Si(001)/SiO2 system, Si dangling bond (backed by three Si, a model of the Pb1 centre) near the interface, 0.6 Å into the Si from interface 2, total charge 0, reaction: Si-H + H′2 → Si-H′ + HH′ / HISS + transition-state theory with a kT/h prefactor (remark: one path at one site in one model; the same calculation in HSE06 missed its lab check) / common logarithm of the forward rate coefficient in s⁻¹, with zero-point correction, at 125 °C: -21.2 / common logarithm of the forward rate coefficient in s⁻¹, with zero-point correction, at 400 °C: -7.0 / log10 of the reverse-reaction rate per second with zero-point vibrational energy correction, 125 °C: -23.5 / log10 of the reverse-reaction rate per second with zero-point vibrational energy correction, 400 °C: -8.4
regular Al-O bond near the a-Al2O3/a-In3GaZn2O8 interface, 0.0 Å into the amorphous Al2O3 from interface 1, total charge 0, reaction: among the atoms of Al-O + HF, a step that breaks Zn-O, Zn-O, O-H, O-Al and Al-O and forms Ga-O, Zn-O, Zn-O, Zn-O, O-H and Al-O / HISS + transition-state theory with a kT/h prefactor (remark: one path at one site in one model; a more direct path may be much lower; may include a change elsewhere in the stack; not checked against measurements) / common logarithm of the forward rate coefficient in s⁻¹, with zero-point correction, at 125 °C: 6.7 / common logarithm of the forward rate coefficient in s⁻¹, with zero-point correction, at 400 °C: 9.4 / log10 of the reverse-reaction rate per second with zero-point vibrational energy correction, 125 °C: 4.0 / log10 of the reverse-reaction rate per second with zero-point vibrational energy correction, 400 °C: 7.9